Calculated properties

Ni<sub>3</sub>Cu<sub>4</sub> (C2/m) | r2SCAN+rVV10 | magnetization M: 0.18 Bohr magnetons per atom